N on O's site in amorphous In-Ga-Zn oxide (In:Ga:Zn = 5:1:6), charge 0, with N bonded to Zn at 1.89 Å, Zn at 1.92 Å, In at 2.12 Å by r²SCAN (remark: a learned potential made the glass) -> Bader charge of that N -1.12 e
one N atom replacing one O atom in amorphous Ga-Zn oxide (Ga:Zn atomic ratio 1:2), charge 0, with N bonded to Ga at 1.94 Å, Zn at 2.02 Å, Zn at 2.12 Å, Zn at 2.20 Å by r²SCAN (remark: a learned potential made the glass) -> Bader charge of that N -1.14 e
nitrogen-on-oxygen substitutional defect in amorphous indium-gallium-zinc oxide (In:Ga:Zn molar ratio of 3:1:2), charge 0, with N bonded to Ga at 1.90 Å, Zn at 2.05 Å, In at 2.10 Å, In at 2.20 Å by r²SCAN (remark: a learned potential made the glass) -> Bader charge of that N -1.25 e
one N atom replacing one O atom in a-Ga$_{2}$O$_{3}$, charge state 0, N–Ga bond lengths 1.92, 1.93 and 1.99 Å by r²SCAN (remark: a learned potential made the glass) -> Bader charge of that N -1.16 e
N on O's site in amorphous InGaZnO4, charge 0, with N bonded to Ga at 1.95 Å, In at 2.18 Å, In at 2.24 Å, In at 2.51 Å by r²SCAN (remark: a learned potential made the glass) -> Bader charge of that N -1.18 e
nitrogen-on-oxygen substitutional defect in amorphous indium-gallium-zinc oxide (In:Ga:Zn molar ratio of 2:2:1), charge 0, with N bonded to Ga at 1.89 Å, Zn at 1.98 Å, In at 2.18 Å by r²SCAN (remark: a learned potential made the glass) -> Bader charge of that N -1.15 e
nitrogen-on-oxygen substitutional defect in amorphous indium-gallium-zinc oxide (In:Ga:Zn molar ratio of 1:4:1), charge state 0, bond lengths N–Ga 1.88 and 1.94 Å, N–In 2.15 Å by r²SCAN (remark: a learned potential made the glass) -> Bader charge of that N -1.14 e
one N atom replacing one O atom in amorphous In-Ga oxide (In:Ga atomic ratio 1:1), charge state 0, N–In bond lengths 2.08, 2.08 and 2.11 Å by r²SCAN (remark: a learned potential made the glass) -> Bader charge of that N -1.10 e